- Ni(CO)4 on Al/Ni-terminated NiAl(110) with 12.8 preadsorbed Al atoms/nm², slab cell with a surface area of 0.94 nm²: optB88-vdW//rev-vdW-DF2 (remark: the same calculation in rev-vdW-DF2 missed its lab check on clean surfaces; the surface itself rearranges; an adsorbed state may be short-lived; the clean surface was searched harder than the layer) adsorption energy difference from the bare surface (positive if weaker) 0.72 eV
- COOH adsorbed on Ir(111) precovered with 1.2 (EtCp) per nm², 1.61 nm² cell: rev-vdW-DF2 (remark: this method missed its lab check on clean surfaces; the clean surface's cell may differ in width) adsorption energy difference from the bare surface (positive if weaker) -0.08 eV
- Co(CH2CHCH2)(CO)3 adsorbed on Co/Si-terminated CoSi(100) precovered with 5.1 I per nm², 1.56 nm² cell: rev-vdW-DF2 (remark: this method missed its lab check on clean surfaces; an adsorbed state may be short-lived; it binds differently on the clean surface) adsorption energy difference from the bare surface (positive if weaker) 1.63 eV
- SiH2CH3 adsorbed on Ni/Si-terminated NiSi(111) precovered with 0.6 iPr-dad per nm², 1.54 nm² cell, iPr-dad: 1,4-diisopropyl-1,4-diazabutadiene: RPBE//rev-vdW-DF2 (remark: the same calculation in rev-vdW-DF2 missed its lab check on clean surfaces; the clean surface's cell may differ in width) adsorption energy difference from the bare surface (positive if weaker) 0.07 eV
- TiCpCl3 adsorbed on Al-terminated γ-TiAl(110) precovered with 17.5 Al per nm², slab cell with a surface area of 1.37 nm²: optB88-vdW//rev-vdW-DF2 (remark: the same calculation in rev-vdW-DF2 missed its lab check on clean surfaces; an adsorbed state may be short-lived; it binds differently on the clean surface) adsorption energy difference from the bare surface (positive if weaker) -0.25 eV
- SiH3N(CH3)2 on Si-terminated TaSi2(10-12) with a preadsorbed CH3O density of 7.9 × 10¹⁴ cm⁻², slab cell with a surface area of 1.53 nm²: rev-vdW-DF2 (remark: this method missed its lab check on clean surfaces; the surface itself rearranges; the layer rearranges into a lower form than its reference; an adsorbed state may be short-lived; it may split as it lands; the layer has a lower arrangement that the search missed; the search may have missed a lower arrangement of the layer; may include a further rebuilding of the surface; it binds differently on the clean surface) adsorption energy difference from the bare surface (positive if weaker) 1.31 eV
- Ru(chd)(CO)3 adsorbed on Ru(10-15) precovered with 5.9 NH per nm², 1.69 nm² cell, chd: 1,3-cyclohexadiene: rev-vdW-DF2 (remark: this method missed its lab check on clean surfaces; the layer rearranges into a higher form than its reference, and a lower one may exist; an adsorbed state may be short-lived; it may split as it lands; the search may have missed a lower arrangement of the layer; it binds differently on the clean surface) adsorption energy difference from the bare surface (positive if weaker) 1.66 eV
- Rh(EtCp)(cod) adsorbed on Rh(211) precovered with 1.1 (EtCp) per nm², 1.78 nm² cell, cod: 1,5-cyclooctadiene: rev-vdW-DF2 (remark: this method missed its lab check on clean surfaces; an adsorbate's ring lies on the surface, and has nearly left its metal; an adsorbed state may be short-lived) adsorption energy difference from the bare surface (positive if weaker) 0.61 eV
- Al(CH3CH(CH2)CH3)3 adsorbed on Al-terminated θ-CuAl2(001) precovered with 1.6 hfac per nm², 1.83 nm² cell, hfac: hexafluoroacetylacetonate: r2SCAN+rVV10//rev-vdW-DF2 (remark: the same calculation in rev-vdW-DF2 missed its lab check on clean surfaces; the surface itself rearranges; it may split as it lands; an adsorbed state may be short-lived; it binds differently on the clean surface) adsorption energy difference from the bare surface (positive if weaker) 0.41 eV
- SiH4 on Si-terminated CoSi2(111) pre-covered with 3.4 EtCp nm⁻², slab cell with a surface area of 1.49 nm²: RPBE//rev-vdW-DF2 (remark: the same calculation in rev-vdW-DF2 missed its lab check on clean surfaces; the layer has a lower arrangement that the search missed; the clean surface's cell may differ in width) adsorption energy difference from the bare surface (positive if weaker) 0.07 eV
- N(CH3)2 adsorbed on Si-terminated tetragonal MoSi2(112) precovered with 1.2 N(CH3)2 per nm², slab cell with a surface area of 1.65 nm²: optB88-vdW//rev-vdW-DF2 (remark: the same calculation in rev-vdW-DF2 missed its lab check on clean surfaces; the clean surface's cell may differ in width) adsorption energy difference from the bare surface (positive if weaker) 0.01 eV
- MoO2Cl2 adsorbed on Mo(321) precovered with 16.2 B per nm², 1.11 nm² cell: rev-vdW-DF2 (remark: this method missed its lab check on clean surfaces; it may split as it lands; an adsorbed state may be short-lived; the search may have missed a lower arrangement of the layer) adsorption energy difference from the bare surface (positive if weaker) 2.74 eV
- SiH2I2 adsorbate on a C54-type TiSi2(111) slab with Si termination and 10.3 preadsorbed CH3 per nm², slab cell with a surface area of 1.36 nm²: optB88-vdW//rev-vdW-DF2 (remark: the same calculation in rev-vdW-DF2 missed its lab check on clean surfaces; the surface itself rearranges; the layer rearranges into a lower form than its reference; a pose with a barely broken bond is lower; an adsorbed state may be short-lived; it may split as it lands; the layer has a lower arrangement that the search missed; may include a further rebuilding of the surface; it binds differently on the clean surface) adsorption energy difference from the bare surface (positive if weaker) -0.03 eV
- Ni(CO)4/Si-terminated NiSi2(111) with an Ni precoverage of 15.6 nm⁻², slab cell with a surface area of 1.15 nm²: optB88-vdW//rev-vdW-DF2 (remark: the same calculation in rev-vdW-DF2 missed its lab check on clean surfaces; an adsorbed state may be short-lived; it may split as it lands; it binds differently on the clean surface) adsorption energy difference from the bare surface (positive if weaker) -0.64 eV
- Al(C2H5)3/Al-terminated Al3Ta(110) with an Cl precoverage of 7.2 nm⁻², slab cell with a surface area of 1.4 nm²: optB88-vdW//rev-vdW-DF2 (remark: the same calculation in rev-vdW-DF2 missed its lab check on clean surfaces; the surface itself rearranges; the layer rearranges into a lower form than its reference; an adsorbed state may be short-lived; it may split as it lands; may include a further rebuilding of the surface; it binds differently on the clean surface) adsorption energy difference from the bare surface (positive if weaker) 0.39 eV
- SiH3SiH2 on the Ni-terminated (100) surface of δ-Ni2Si (axes b < a < c) bearing 2.9 CH2CHCH2 species per nm², slab cell with a surface area of 1.05 nm²: rev-vdW-DF2 (remark: this method missed its lab check on clean surfaces; the layer rearranges into a higher form than its reference, and a lower one may exist; an adsorbate has partly split; a bond is so stretched that an adsorbate may be little more than its pieces) adsorption energy difference from the bare surface (positive if weaker) 1.11 eV
- SiH3SiHSiH3 adsorbed on Si-terminated Mo3Si(110) precovered with 7.4 Br per nm², 1.35 nm² cell: r2SCAN+rVV10//rev-vdW-DF2 (remark: the same calculation in rev-vdW-DF2 missed its lab check on clean surfaces; the layer rearranges into a higher form than its reference, and a lower one may exist; an adsorbate has partly split) adsorption energy difference from the bare surface (positive if weaker) 2.81 eV
- Al(C2H5)3 on Al/Rh-terminated RhAl(110) with 9.9 preadsorbed F atoms/nm², slab cell with a surface area of 1.01 nm²: rev-vdW-DF2 (remark: this method missed its lab check on clean surfaces; the surface itself rearranges; the layer rearranges into a lower form than its reference; it may split as it lands; the layer has a lower arrangement that the search missed; the search may have missed a lower arrangement of the layer; may include a further rebuilding of the surface; it binds differently on the clean surface) adsorption energy difference from the bare surface (positive if weaker) -0.51 eV
- SiHI2 adsorbed on Si-terminated IrSi(011) (b < a < c) precovered with 5.1 F nm⁻², slab cell with a surface area of 1.57 nm²: rev-vdW-DF2 (remark: this method missed its lab check on clean surfaces; an adsorbed state may be short-lived) adsorption energy difference from the bare surface (positive if weaker) 0.09 eV